DFT results

| Compound | Space group | Case | Method | Remark | Result |
|---|---|---|---|---|---|
| reaction Ru(C6H6)(tmm)* → Ru(CH2C(CH)CH2)(C6H6)* + H* on Ru(0001) precovered with 10.1 H per nm² | - | 1.59 nm² cell, tmm: trimethylenemethane | rev-vdW-DF2 | this method missed its lab check on clean surfaces' barriers; the search may have missed a lower arrangement of the layer | Ea from the adsorbed reactant 0.61 eV; ΔETS relative to the clean surface (gas-phase reference for both) 0.23 eV |
| indium gallium oxide (amorphous, 1 In per 1 Ga) | - | In atom (bonded to 4 O and 1 H; to 5 O without the defect; 1.91 Å from the defect) at an O vacancy holding one H (charge -1; as H on metal; the missing O was bonded to 1 In and 3 Ga; nearest metals In at 1.5 Å, Ga at 1.7 Å, Ga at 2.1 Å, Ga at 2.7 Å and Ga at 3.0 Å) | HSE06 on r2SCAN geometries | such values missed their lab check, which had only other elements; a learned potential made the glass; metals trap two of the electrons, and in HSE06 such forms are almost never as stable as charge +1; includes a lasting rearrangement of the glass | indium-115 quadrupolar coupling C_Q 285 MHz |
| 3C-silicon carbide | F-43m | B_Si–V_Si pair, most favourable atomic arrangement for each defect charge | DD-r2SCAN | the spin is unsure; the pair may not be bound; not checked against measurements | relaxation volume for q = -2, EF at the VBM -3.1 Å3; ΔV_rel (q = -2, EF = EC) -2.5 Å3; minimum dE_f/dε over defect orientations for biaxial tensile strain in the (001) plane, q = -2, EF at the VBM 29 meV/%; (dE_f/dε_∥)_max over orientations, (001) biaxial strain, tension positive, q = -2, EF = E_VBM 77 meV/%; minimum ∂E_form/∂ε over orientations, uniaxial tension along [110] with lateral relaxation, charge state -2, Fermi level at Ev 0 meV/%; max ∂E_form/∂ε for [110] uniaxial stress, tension positive, maximum taken over orientations, charge state q = -2, εF = VBM 54 meV/% |
| reaction ScCp2Cl* → ScCp2* + Cl* on Al/Sc-terminated Al3Sc(111) precovered with 6.9 Cl per nm² | - | 2.03 nm² of surface per periodic cell | rev-vdW-DF2 | this method missed its lab check on clean surfaces' barriers; the barrier may be too high, as the path starts above the reactants' lowest state | ΔETS relative to the clean surface (gas-phase reference for both) 0.88 eV |